trigonal TiAt₂ (space group P3̄m1, No. 164) was studied in r2SCAN+rVV10, where its layer electron affinity equals 3.39 eV, its layer thickness between outermost nuclei equals 3.47 Å, its layer strain when freed equals 0.0 %, its layer spacing in the crystal equals 6.99 Å and its shortest contact between layers equals 4.28 Å.
Within r2SCAN+rVV10, TlAcI (space group R-3m) is found to have a layer electron affinity of 3.38 eV, a layer thickness between outermost nuclei of 8.63 Å, a layer strain when freed of -0.2 %, a layer spacing in the crystal of 11.82 Å and a shortest contact between layers of 4.27 Å.
orthorhombic manganese hafnium selenide (MnHfSe₃) (space group Ama2, No. 40) was studied in r2SCAN+rVV10, where its layer electron affinity equals 4.91 eV, its layer thickness between outermost nuclei equals 6.51 Å, its layer spacing in the crystal equals 9.55 Å and its shortest contact between layers equals 3.63 Å.
rhombohedral BiSb₃Te₆ (space group R3̄m, No. 166) was studied in r2SCAN+rVV10, where its layer electron affinity equals 4.24 eV, its layer thickness between outermost nuclei equals 7.44 Å, its layer strain when freed equals -0.5 %, its layer spacing in the crystal equals 10.37 Å and its shortest contact between layers equals 3.87 Å.
Within r2SCAN+U+rVV10, monoclinic Tl₂MnI₂Br₂ (space group C2/m, No. 12) is found to have a layer electron affinity of 2.49 eV, a layer thickness between outermost nuclei of 4.25 Å, a layer spacing in the crystal of 7.09 Å and a shortest contact between layers of 3.67 Å.
monoclinic AsTeSe (space group C2/m, No. 12) was studied in r2SCAN+rVV10, where its layer electron affinity equals 3.81 eV, its layer thickness between outermost nuclei equals 3.06 Å, its layer spacing in the crystal equals 5.09 Å and its shortest contact between layers equals 3.26 Å.
rhombohedral Sn₃As₂Te₂S₄ (space group R3̄m, No. 166) was studied in r2SCAN+rVV10, where its layer electron affinity equals 4.08 eV, its layer thickness between outermost nuclei equals 16.48 Å, its layer strain when freed equals -0.2 %, its layer spacing in the crystal equals 19.67 Å and its shortest contact between layers equals 3.96 Å.
Within r2SCAN+rVV10, orthorhombic ordered W₀.₅Mo₀.₅Te₂ (space group Cmm2, No. 35) is found to have a layer electron affinity of 3.81 eV, a layer thickness between outermost nuclei of 3.59 Å, a layer spacing in the crystal of 7.26 Å and a shortest contact between layers of 4.07 Å.
Within r2SCAN+rVV10, monoclinic CaGeI₄ (space group C2/m, No. 12) is found to have a layer electron affinity of 3.51 eV, a layer thickness between outermost nuclei of 3.54 Å, a layer strain when freed of 0.0 %, a layer spacing in the crystal of 6.92 Å and a shortest contact between layers of 4.19 Å.
monoclinic lithium indium chloride (LiInCl₄) (space group C2/m, No. 12) was studied in r2SCAN+rVV10, where its layer electron affinity equals 4.20 eV, its layer thickness between outermost nuclei equals 2.93 Å, its layer strain when freed equals 0.0 %, its layer spacing in the crystal equals 5.84 Å and its shortest contact between layers equals 3.65 Å.
Within r2SCAN+rVV10, rhombohedral GaGeTe (space group R3̄m, No. 166) is found to have a layer electron affinity of 3.91 eV, a layer thickness between outermost nuclei of 8.17 Å, a layer strain when freed of 0.0 %, a layer spacing in the crystal of 11.69 Å and a shortest contact between layers of 4.23 Å.
Within r2SCAN+rVV10, monoclinic platinum sulfide (PtS₂) (space group P2₁/c, No. 14) is found to have a layer electron affinity of 3.68 eV, a layer thickness between outermost nuclei of 1.30 Å, a layer spacing in the crystal of 3.90 Å and a shortest contact between layers of 3.54 Å.
monoclinic CuPSe₃ (space group C2/m, No. 12) was studied in r2SCAN+rVV10, where its layer electron affinity equals 5.40 eV, its layer thickness between outermost nuclei equals 3.49 Å, its layer spacing in the crystal equals 6.69 Å and its shortest contact between layers equals 3.80 Å.
ZnMn3O7·3H2O (space group R-3) was studied in r2SCAN+U+rVV10, where its layer electron affinity equals 3.72 eV, its layer net moment equals 9 μB per formula unit, its layer thickness between outermost nuclei equals 7.21 Å, its layer strain when freed equals 0.0 %, its layer spacing in the crystal equals 6.80 Å and its shortest contact between layers equals 1.93 Å.
monoclinic zirconium titanium sulfide (Zr₂TiS₆) (space group C2/m, No. 12) was studied in r2SCAN+rVV10, where its layer electron affinity equals 5.63 eV, its layer thickness between outermost nuclei equals 2.95 Å, its layer strain when freed equals 0.0 %, its layer spacing in the crystal equals 5.83 Å and its shortest contact between layers equals 3.56 Å.
Within r2SCAN+rVV10, ZnGeF4 (space group P-1) is found to have a layer electron affinity of 1.57 eV, a layer thickness between outermost nuclei of 5.06 Å, a layer spacing in the crystal of 6.13 Å and a shortest contact between layers of 2.79 Å.
Within r2SCAN+rVV10, rhombohedral SnGe₆Se₈ (space group R3̄, No. 148) is found to have a layer electron affinity of 4.73 eV, a layer thickness between outermost nuclei of 2.96 Å, a layer strain when freed of -0.3 %, a layer spacing in the crystal of 5.31 Å and a shortest contact between layers of 3.61 Å.
monoclinic MgPTe₃ (space group C2/m, No. 12) was studied in r2SCAN+rVV10, where its layer electron affinity equals 4.28 eV, its layer thickness between outermost nuclei equals 3.68 Å, its layer strain when freed equals 0.0 %, its layer spacing in the crystal equals 7.28 Å and its shortest contact between layers equals 4.25 Å.
trigonal cobalt oxide (CoO₂) (space group P3̄m1, No. 164) was studied in r2SCAN+U+rVV10, where its layer electron affinity equals 7.14 eV, its layer thickness between outermost nuclei equals 1.87 Å, its layer spacing in the crystal equals 4.35 Å and its shortest contact between layers equals 2.96 Å.
Within r2SCAN+rVV10, CaAu2F12 (space group P-4m2) is found to have a layer electron affinity of 7.87 eV, a layer thickness between outermost nuclei of 7.05 Å, a layer strain when freed of -2.2 %, a layer spacing in the crystal of 6.47 Å and a shortest contact between layers of 2.66 Å.
Within r2SCAN+rVV10, BaIrGa (space group P4/nmm) is found to have a layer electron affinity of 2.02 eV, a layer thickness between outermost nuclei of 4.96 Å, a layer strain when freed of -0.7 %, a layer spacing in the crystal of 8.01 Å and a shortest contact between layers of 4.37 Å.
Within r2SCAN+rVV10, monoclinic GaSnICl₄ (space group C2/m, No. 12) is found to have a layer electron affinity of 3.42 eV, a layer thickness between outermost nuclei of 3.99 Å, a layer spacing in the crystal of 5.68 Å and a shortest contact between layers of 3.33 Å.
orthorhombic Hg(NO₃)I (space group Pnma, No. 62) was studied in r2SCAN+rVV10, where its layer electron affinity equals 3.99 eV, its layer thickness between outermost nuclei equals 4.02 Å, its layer strain when freed equals -1.2 %, its layer spacing in the crystal equals 6.27 Å and its shortest contact between layers equals 3.40 Å.
trigonal nickel tin bromide (NiSnBr₆) (space group P3̄1c, No. 163) was studied in r2SCAN+U+rVV10, where its layer electron affinity equals 4.87 eV, its layer net moment equals 2 μB per formula unit, its layer thickness between outermost nuclei equals 2.99 Å, its layer strain when freed equals 0.2 %, its layer spacing in the crystal equals 6.20 Å and its shortest contact between layers equals 3.83 Å.